First-principles data

When W2HfTa3 (P4/mmm) is calculated with r2SCAN meta-GGA, the ρ_calc is 16.86 g/cm3, the average nearest-neighbor distance is 2.803 Å, the a is 3.261 Å, the lattice parameter c is 10.09 Å and the average of the 8 shortest interatomic distances from the Hf site is 2.996 Å.
When Al3BN2P2 (P-4m2) is calculated with rev-vdW-DF2 (remark: without LO-TO splitting), the highest-frequency Γ mode without LO–TO splitting is 710 cm-1.
We ran HSE06 hybrid DFT on SnGaPdLa (R3m) (with the lattice vectors of LaPdGaAl) and found that its theoretical band-gap energy is 0.00 eV.
We ran DFT (PBEsol) on CaLiZrIn (F-43m) and found that its volume per atom is 23.2 Å3/atom.